formula & case & method & remark & wave number (harmonic) [cm-1] \\
\hline
Q³ α-cristobalite SiO$_{2}$(101) surface (4.9 SiOH nm⁻²) & gain peak (mostly the antisymmetric C-H stretch of CH3 bonded to N; the higher in wavenumber of 2 such) in the infrared difference spectrum (after less before, reacting groups only, field normal to the surface, 20 cm-1 line width) of the step Al-O-H* + Hf(NMe2)4 → Al-O-Hf(NMe2)3* + HNMe2 (earlier: AlMe3 monomer binds at O-H and loses Me as CH4, then H2O replaces the grafted group's Me with OH, releasing CH4 (twice)), 1.6 nm² cell & r²SCAN+rVV10 & such values missed their lab check in r2SCAN+rVV10; the product may have lower forms & 3029 \\